Computed values

| Compound | Case | Functional | Remark | (+1/0) charge transition level above the VBM of GaAs [eV] |
|---|---|---|---|---|
| H interstitial in the interfacial region of Al₂O₃ on As-terminated (001) GaAs | 8.8 Å into the GaAs from interface 1, the upper As-terminated (001) face of GaAs against Al2O3, bonded to 1 As + 1 Ga at charge +1, bonded to 1 Ga at charge -1 | r²SCAN | one site in one model; one charge is only metastable; the same calculation in HSE06 missed its lab check | 0.94 |